an extra Ge atom in phosphosilicate glass with one P to eight Si, charge +3, mean over cells' lowest sites / r²SCAN (remark: the glass is a bond-switching model) / QB(Ge): 1.95 e / spin moment of the whole cell (N↑ − N↓): 1 Bohr magnetons